DFT results

compound, space group, system, functional, result
Br1 Hf2 I1 N2, -, "sheet, bilayer, 0° twist, I atop Hf", PET-MAD-S 1.6+D3(BJ) (machine-learned potential), binding energy per unit area between the two layers 0.328 J/m²
Ga1 Se1, -, sheet, rev-vdW-DF2, electron affinity (EA) 4.12 eV
Bi1 Ge2 Sb1 Se5, -, "sheet, 2L, θ = 180°, Se atop Sb", HSE06, calculated min. direct gap 0.691 eV
In1 Se1, -, "sheet, bilayer, 180° twist, Se on top of Se", PBE+D3(BJ), ionization energy 5.73 eV
O6 Te1 W1, R-3, periodic 1/1 multilayer, r²SCAN, hole eff. mass (directional harmonic avg.) 4.492 m_0
Al1 Ga2 In1 P4, Pm, -, PBEsol, hole eff. mass (directional harmonic avg.) 0.231 m_0
Co1 Ni4, I4/m, -, PBEsol, mass density 9.411 g/cm^3; average nearest-neighbor distance 2.438 Å; cell parameter a 5.477 Å; cell parameter along the c axis 3.456 Å; Ni–neighbour distance averaged over the 8 closest atoms 2.444 Å
Cd2 Hg1 Se2 Te2 Zn1, Pm, periodic 1/1 multilayer, PBE, Hg–neighbour distance averaged over the 4 closest atoms 2.794 Å; Zn–neighbour distance averaged over the 4 closest atoms 2.640 Å
Ge1 Ni2 Pt2 Si3, Pm, periodic 1/1 multilayer, PBEsol, mass density 10.06 g/cm^3; average nearest-neighbor distance 2.345 Å; cell parameter a 5.315 Å; unit-cell parameter b 3.508 Å; cell parameter along the c axis 5.880 Å; β (conventional cell) 90.30 degrees
Ga1 S1, -, "sheet, bilayer, 0° twist, S atop Ga", HSE06@PBE, calculated min. direct gap 3.016 eV
Al1 Au2 O4 Pb1, P-3m1, periodic 1/1 multilayer, PBE, V/N 14.1 Å³/atom
ordered Zr0.5Ti0.5Cl4, P-1, periodic 2/2 multilayer, PBE+D3(BJ), calculated electronic band gap 2.50 eV
Al1 As2 Ga1 In2 P2, Pm, periodic 2/2 multilayer, PBEsol, V/N 24.0 Å³/atom
N6 Nb5 Ta1, P-62m, -, r²SCAN, cell parameter a 5.138 Å; cell parameter along the c axis 5.592 Å; mass density 9.474 g/cm^3; average nearest-neighbor distance 2.203 Å; N–neighbour distance averaged over the 6 closest atoms 2.211 Å
ordered PdGe0.5Si0.5, Pmn21, -, PBE, cell parameter a 3.463 Å; unit-cell parameter b 5.823 Å; cell parameter along the c axis 6.274 Å; mass density 8.232 g/cm^3; average nearest-neighbor distance 2.496 Å; Pd–neighbour distance averaged over the 10 closest atoms 2.733 Å
Mo1 Se4 Ta1, P-6m2, -, rev-vdW-DF2, V/N 21.3 Å³/atom